When the cubic Nb₃Bi(1 1 1) surface (space group Pm3̄n, no. 223) is calculated with r2SCAN meta-GGA, the work function Φ is 3.78 eV. When the tetragonal ZnSnBi₂(1 1 0) surface (space group I4̄2d, no. 122) is calculated with r2SCAN+rVV10, the work function Φ is 4.35 eV.